Calculated properties

Q: What does LDA on rescaled PBEsol geometries give for the open step along [11-2] on the (111) surface of NiSi2 (fluorite structure, unreconstructed, one layer high) (remark: the same calculation in r2SCAN+rVV10 missed its lab check; not converged with the slab's thickness or the k-mesh)?
A: The ratio of this step's formation energy per length to that of the close-packed B-type step with a triangular microfacet is 1.69.